{"formula": "2H-AlN", "case": "Cr_Al center, charge +2, spin 1/2, about Cs symmetry, nucleus: Al with 4 N at 1.87 to 1.97 Å, 3.16 Å from the atom with the most spin, mean of 2 alike", "xc": "HSE06", "remark": "the isotropic part lacks core polarization", "principal ²⁷Al hyperfine value (smallest in size) [MHz]": 11.0, "principal ²⁷Al hyperfine value (middle in size) [MHz]": 11.5, "principal ²⁷Al hyperfine value (largest in size) [MHz]": 15.5}